Calculated properties

The (0 1 0) surface of In5N2AsSb2 in Cm (film 6.0 angstroms in thickness) was studied in DFT-r2SCAN, where its electron affinity χ equals 4.36 eV.